Q: What does r2SCAN give for wurtzite ZnO with Be on 8.33% of the cation sites ((0001) film at 0% biaxial strain, one quasi-random Zn44Be4O48 cell, single domain) (remark: not checked against measurements)?
A: The C11 is 219 GPa, the C12 is 128 GPa, the C13 is 113 GPa, the C33 is 232 GPa and the C44 is 43 GPa.

Q: What does PBEsol give for wurtzite-structure GaN with 33.3% of its cation sites occupied by Sc ((0001) growth plane, +2% biaxial strain, one quasi-random Ga₃₂Sc₁₆N₄₈ simulation cell, free of domain walls) (remark: not checked against measurements)?
A: The C11 is 257 GPa, the C12 is 123 GPa, the C13 is 113 GPa, the C33 is 178 GPa and the C44 is 82 GPa.

Task: estimate the LDA result for the polar Pca2₁ phase of HfO₂ with 3.12 cat.% Ca and compensating vacancies on 1.56% of O sites (ε_biax = +2%, (111) film, one Hf₃₁CaO₆₃ SQS, monodomain, axes: 1 long, 3 along P (P = 0 in fluorite)) (remark: not checked against measurements).
Answer: C11 346 GPa, C22 388 GPa, C33 388 GPa, C23 126 GPa, C13 109 GPa and C12 136 GPa

Q: What does r²SCAN+rVV10 give for the polar Pca2₁ phase of Hf₀.₇₅Zr₀.₂₅O₂ with 12.5 cat.% Al and compensating vacancies on 3.12% of O sites (at zero stress, single quasirandom Hf₂₁Zr₇Al₄O₆₂ supercell without domain walls, tensor axes: 1 long axis, 3 along P (P = 0 in fluorite)) (remark: not checked against measurements)?
A: The C11 is 270 GPa, the C22 is 370 GPa, the C33 is 350 GPa, the C23 is 124 GPa, the C13 is 69 GPa and the C12 is 114 GPa.

Q: What does r2SCAN give for Li-B co-doped wurtzite ZnO with 8.33% Li and 8.33% B on the cation sites (σ = 0, monodomain, single SQS configuration, Zn₄₀Li₄B₄O₄₈) (remark: not checked against measurements)?
A: The C11 is 169 GPa, the C12 is 94 GPa, the C13 is 87 GPa, the C33 is 190 GPa and the C44 is 37 GPa.

Task: estimate the r2SCAN result for polar orthorhombic (Pca21) ZrO2 with La on 6.25% of the cation sites and compensating vacancies on 1.56% of the O sites ((001) film at +1% biaxial strain, one quasi-random Zr30La2O63 cell, single domain, axis 1 the long one and 3 along the polarization as counted from fluorite) (remark: not checked against measurements).
Answer: C11 259 GPa, C22 339 GPa, C33 340 GPa, C23 110 GPa, C13 78 GPa and C12 90 GPa

Task: estimate the HSE06 result for Hf₀.₅Zr₀.₅O₂ (polar orthorhombic, No. 29) doped with Ga and Ta on 12.5% and 12.5% of the cation sites respectively (at zero stress, single quasirandom Hf₁₂Zr₁₂Ga₄Ta₄O₆₄ supercell without domain walls, tensor axes: 1 long axis, 3 along P (P = 0 in fluorite)) (remark: not checked against measurements; the polar phase is strongly distorted).
Answer: C11 116 GPa, C22 342 GPa, C33 351 GPa, C23 118 GPa, C13 15 GPa and C12 67 GPa

Q: What does LDA give for polar orthorhombic Hf₀.₅Zr₀.₅O₂ (space group 29) with a cation-site Ce fraction of 6.25% (ε_biax = +3%, (111) film, one Hf₁₅Zr₁₅Ce₂O₆₄ SQS, monodomain, axes: 1 long, 3 along P (P = 0 in fluorite)) (remark: not checked against measurements)?
A: The C11 is 299 GPa, the C22 is 370 GPa, the C33 is 366 GPa, the C23 is 115 GPa, the C13 is 87 GPa and the C12 is 108 GPa.

Task: estimate the r2SCAN result for HfO₂ in space group Pca2₁ (No. 29) ((111) film, 0% biaxial strain, single domain, axis 1 = long axis, axis 3 ∥ P (fluorite reference)) (remark: not checked against measurements).
Answer: C11 392 GPa, C22 419 GPa, C33 411 GPa, C23 134 GPa, C13 112 GPa and C12 149 GPa

Q: What does PBEsol give for wz-ZnO with Si and compensating vacancies on 2.08% and 2.08% of the cation lattice sites, respectively (σ = 0, monodomain, single SQS configuration, Zn₄₆SiO₄₈) (remark: not checked against measurements)?
A: The C11 is 189 GPa, the C12 is 113 GPa, the C13 is 100 GPa, the C33 is 203 GPa and the C44 is 35 GPa.

Q: What does r²SCAN+rVV10 give for the polar Pca2₁ phase of ZrO₂ with 6.25 cat.% Al and compensating vacancies on 1.56% of O sites (ε_biax = +1%, (111) film, one Zr₃₀Al₂O₆₃ SQS, monodomain, axes: 1 long, 3 along P (P = 0 in fluorite)) (remark: not checked against measurements)?
A: The C11 is 288 GPa, the C22 is 365 GPa, the C33 is 383 GPa, the C23 is 127 GPa, the C13 is 89 GPa and the C12 is 109 GPa.

Task: estimate the PBEsol result for the polar Pca2₁ phase of Hf₀.₅Zr₀.₅O₂ with 12.5 cat.% Gd and compensating vacancies on 3.12% of O sites (ε_biax = 0%, (001) film, one Hf₁₄Zr₁₄Gd₄O₆₂ SQS, monodomain, axes: 1 long, 3 along P (P = 0 in fluorite)) (remark: not checked against measurements).
Answer: C11 318 GPa, C22 361 GPa, C33 364 GPa, C23 129 GPa, C13 114 GPa and C12 139 GPa